the reaction H2O* → OH* + H* on Mo(110) precovered with 12.5 CO per nm², 1.12 nm² cell / r²SCAN+rVV10//rev-vdW-DF2 (remark: the same calculation in rev-vdW-DF2 missed its lab check on clean surfaces' barriers; any barrier to entering the layer is left out) / transition-state energy referenced to the vapor-phase reactant: -0.24 eV
elementary step CH$_{3}$CH(CH$_{3}$)OH* ⟶ CH$_{3}$CH(CH$_{2}$)OH* + H* on a Ru(0001) surface precovered with 4-isopropyltoluene at 0.6 nm⁻², 1.59 nm² cell, cymene: p-cymene / RPBE//rev-vdW-DF2 (remark: any barrier to entering the layer is left out) / transition-state energy referenced to the vapor-phase reactant: 1.10 eV